DFT results

| Crystal | Symmetry | System | Functional | Result | observed |
|---|---|---|---|---|---|
| Pb4SnSe4Te(11-20) surface | R3m | 6.5 Å thick film | PBE | electron affinity (EA) 3.97 eV | - |
| Cd2SSe | P3m1 | (11-20) surface, 6.4 Å film | PET-OMAD-S (machine-learned potential) | E_surf 0.35 J/m2 | - |
| TiSi2C3 | P3m1 | - | HSE06 | calculated largest spacing between adjacent energy levels near the Fermi level 2.083 eV; calculated energy of the lowest unoccupied state relative to the highest occupied state 2.083 eV | - |
| FeB-type LaSi | Pnma | - | r2SCAN | formation energy per atom -0.80 eV atom⁻¹ | formation enthalpy -130 kJ/mol (298 K) |